- reaction Ir(CH2CHCHCH2)Cp(g) + 25/2 H2(g) → Ir(s) + 9 CH4(g): ωB97M(2) with measured sublimation enthalpies (remark: the same calculation in ωB97M-V missed its lab check) ΔrH(298 K) -9.42 eV
- bare W(110), reaction MoCp2H2 → C10H11Mo* + H* (by C-H scission; MoCp2H2 = bis(cyclopentadienyl)dihydridomolybdenum) at a full inhibitor layer of (dimethylamino)trimethylsilane (bound by SiMe3(NMe2) → SiC5H14N* + ½ H2; 2.0 per nm²), 1.48 nm² cell, gas at 10 Pa: transition-state theory on r2SCAN+rVV10 (remark: not checked against measurements; from a constrained structure, not a true saddle; other bonds change too; the inhibitors move aside, over an unknown barrier; the top may be a constrained point on the way into the layer; with estimated vibrations) log10 of the pre-exponential factor for the reaction from the adsorbed state in s⁻¹ at 250 °C 12.4, log10[k(250 °C)/s⁻¹] for the adsorbed precursor state reacting -5.2
- gaseous WH(O)(OH)Cl2: ωB97X-D3(BJ) dipole moment 3.17 D
- 2L MoSSe (SeMoS–SMoSe, AbA BcB stacking), sites lettered from the bottom, anions in capitals, doped by two symmetric gates, carriers at 300 K, atoms held fixed, steps are vacuum above minus below, each extrapolated to the plane midway between the outermost atoms: r2SCAN+rVV10 (remark: this method missed its lab check) electrostatic potential step Δφ at a 2D electron density of 3×10¹³ cm⁻² -17.7 mV
- F occupying the oxygen site in a-Ga2O3, at an O site originally bonded to Ga at 1.86 Å, Ga at 1.89 Å, Ga at 1.96 Å, Fermi level at the conduction band minimum, against ½F2 and ½O2: HSE06 (remark: a learned potential made the glass; not checked against measurements; one site in one model) defect formation energy, q = +1 0.37 eV
- isolated slab with 5 metal-atom layers built from bulk ferroelectric Pca21 ZrO2 in the (111) orientation, polar axis c, with 3 H2O taken up on each face and 1 × (H⁺ taken off on the positive face and H⁺ added on the negative face) per 46 Å² cell: r2SCAN+rVV10 (remark: not checked against measurements; sensitive to the arrangement of H; the k-mesh can miss a band edge) electron affinity from the bulk CBM at the positive polar surface 1.43 eV, electron affinity from the bulk CBM at the negative polar surface 1.86 eV
- reaction SiCl* → Cl* + Si* on Si-terminated tetragonal MoSi2(112) precovered with 4.8 Si per nm², 1.24 nm² cell: rev-vdW-DF2 (remark: the barrier may be far too high, as the path may not begin at the reactant's lowest pose; the surface itself rearranges; a lower path, on which other bonds change too, may exist) transition-state Si–Cl bond length for the bond being broken 2.58 Å, modulus of the imaginary harmonic frequency of the transition structure on a rigid slab 153 cm^-1, transition-state net Bader charge of the adsorbate -0.41 e, zero-point vibrational energy correction to the forward reaction barrier -0.03 eV
- gas-phase dissociative ionization e⁻ + HfCl3(NEt2) → HfCl3⁺ + NEt2 + 2 e⁻: B2GP-PLYP-D3(BJ)//ωB97X-D3(BJ) (remark: not checked against measurements) thermodynamic threshold (T = 0 K) 12.13 eV
- formation of CoH2(CO)3 from Co(CO)3 and H2 by gas-phase oxidative addition: PBE0-D3(BJ)//ωB97X-D3(BJ) (remark: the same calculation in ωB97M-V missed its lab check on transition metals' reaction enthalpies; a species has a lower, rearranged form; the path may end in a higher isomer of the product) heat of reaction ΔH at 298 K 14.1 kJ mol⁻¹
- amorphous InGaZnO4 quenched at 270 K/ps, O atom (bonded to 1 In, 1 Ga and 1 Zn; 3.96 Å from the defect) at interstitial H (charge -1; as a hydroxyl; nearest metals Ga at 2.5 Å, In at 2.7 Å, Zn at 3.0 Å, In at 3.4 Å and In at 3.5 Å): r2SCAN (remark: such values missed their lab check; a learned potential made the glass; it may ionize in a larger cell; metals trap two of the electrons, and in HSE06 such forms are almost never as stable as charge +1) ¹⁷O quadrupole coupling constant (C_Q) 4.97 MHz, electric-field-gradient (EFG) asymmetry η 0.08
- Co(0001)-supported Ru2 cluster, lowest form found, unreacted with the surface: r2SCAN+rVV10 (remark: this method missed its lab check) Eb/n relative to isolated adatoms (positive = attractive) 0.13 eV, adatom detachment energy (one atom, final state an isolated adatom) 0.27 eV, energy per atom relative to the bulk metal 1.61 eV, binding energy per atom relative to free atoms (positive = bound) 5.06 eV
- rutile TiO2 with 1 Al for Ti and 1 Ta for Ti in 8 formula units, lowest arrangement found, (110) film at -2% biaxial strain, space group Cm: DD-PBE0 on r2SCAN+rVV10 geometries (remark: not checked against measurements; for one orientation of the dopants) calculated E_gap 3.44 eV